Simulation summary

AuFe2Zr3 (101) in P4/mmm, 5.9-Å-thick slab by r2SCAN (remark: doubtful: the cells may be in different spin or electronic states, so their differences needn't come from the stated change) → work function 3.94 eV
Zn5Pd6Mg (010) in Cmmm, 6.1-Å-thick slab by HSE06 → work function 4.37 eV
Nb2HfSi2 (100) in P4/mbm, 13.6-Å-thick slab by LDA → work function 4.36 eV
In2ZnAg4 (100) in C2/m, 17.4-Å-thick slab by HSE06 (remark: doubtful) → work function 3.92 eV
WTiN (110) in I4_1md, 8.9-Å-thick slab by r2SCAN+SOC → work function 3.57 eV
Al2CuAg3 (110) in P4mm, 6.4-Å-thick slab by PBEsol (remark: doubtful: the k-mesh, or the interpolation on it, may be too coarse) → work function 4.40 eV
GeO, P substituting for O in a sheet, 1 in 16 by r2SCAN+rVV10 → work function 5.29 eV
InIr4Sc5 (110) in P4/mmm, 4.4-Å-thick slab by optB88-vdW → work function 3.33 eV
Pd7ScGe2 (100) in I4/mmm, 8.0-Å-thick slab by r2SCAN+SOC → work function 4.56 eV
Pd3Ti2 (100) in Cmcm, 21.1-Å-thick slab by HSE06 → work function 4.83 eV
Ba2AuCu, (11-20) film, about 9 Å thick, with Li for the outermost Au by vdW-DF-cx → work function 1.55 eV
Cu3Ir (10-10) in P6_3/mmc, 13.4-Å-thick slab by HSE06 → work function 5.07 eV